Calculated properties

We ran SCAN+rVV10 on Hf$_{3}$Te$_{2}$ in I4/mmm, No. 139 and found that its density of states within about 0.4 eV of the Fermi energy is 0.528 states/eV per atom. When ZnGaN$_{2}$ in P$\bar{4}$m2, No. 115 is calculated with HSE06, the density of states within about 0.4 eV of the Fermi energy is 0.329 states/eV per atom and the max. Γ phonon freq. (computed cell) is 677.8 cm⁻¹. When PtSSe in P3m1, No. 156 is calculated with LDA, the density of states within about 0.4 eV of the Fermi energy is 0.180 states/eV per atom. We ran HISS on V$_{5}$Cr$_{3}$ in R32, No. 155 (remark: doubtful: it relaxed to a cell whose proportions differ from the given one's by over 8%) and found that its density of states within about 0.4 eV of the Fermi energy is 0.550 states/eV per atom, its max. Γ phonon freq. (computed cell) is 336.6 cm⁻¹ and its ΔE$_{mix}$ vs. Pm$\bar{3}$n Cr and Pm$\bar{3}$n V is -75.93 meV atom⁻¹. We ran HSE06 on Hf2Zr3NbN6 in P-6m2 and found that its density of states within about 0.4 eV of the Fermi energy is 0.234 states/eV per atom. We ran r2SCAN on Ti8Zn3Pt in C2/m and found that its density of states within about 0.4 eV of the Fermi energy is 0.721 states/eV per atom, its max. Γ phonon freq. (computed cell) is 303.4 cm⁻¹ and its mixing enthalpy with respect to I4/mmm Ti$_{2}$Pt and I4/mmm Ti$_{2}$Zn is -4.351 meV atom⁻¹. When B1 ScN is calculated with LDA, the density of states within about 0.4 eV of the Fermi energy is 0.045 states/eV per atom. We ran PBEsol on ordered Mo$_{1.5}$W$_{1.5}$Pt in C2, No. 5 and found that its density of states within about 0.4 eV of the Fermi energy is 0.792 states/eV per atom, its Hill shear modulus is 111.7 GPa, its Young's modulus (Voigt–Reuss–Hill average) is 297.6 GPa, its max. Γ phonon freq. (computed cell) is 237.6 cm⁻¹, its mixing enthalpy with respect to P2/m Mo$_{3}$Pt and P2/m W$_{3}$Pt is -2.108 meV atom⁻¹ and its Poisson's ratio ν$_{H}$ in the Hill approximation is 0.332. We ran PBEsol on SrInSn4 in C2/m and found that its density of states within about 0.4 eV of the Fermi energy is 0.433 states/eV per atom. We ran PBEsol on Nb$_{3}$VSe$_{10}$ in P1, No. 1 and found that its density of states within about 0.4 eV of the Fermi energy is 0.529 states/eV per atom and its mixing enthalpy with respect to C2/c Nb$_{2}$Se$_{5}$ and C2/c V$_{2}$Se$_{5}$ is 6.777 meV atom⁻¹. When AgPdSn in Amm2 is calculated with r2SCAN+D3(BJ), the density of states within about 0.4 eV of the Fermi energy is 0.299 states/eV per atom. We ran HSE06 on WTiSn$_{2}$S$_{8}$ in C2/m, No. 12 and found that its density of states within about 0.4 eV of the Fermi energy is 0.304 states/eV per atom.